Simulation summary

Formula; System; Functional; Remark; Band position (harmonic approximation) [cm⁻¹]
β-Si3N4(0001) with 6.0 OH/nm² and 6.0 NH/nm²; "band of the antisymmetric Si-N stretch of NH bonded to two Si (mixed with the bend of OH bonded to Si; one mode per cell) at the reacting site after the step O-H* + HfCl4 → O-HfCl3* + HCl, 1.5 nm² cell"; rev-vdW-DF2; "such values missed their lab check in r2SCAN+rVV10; the product may have lower forms"; 937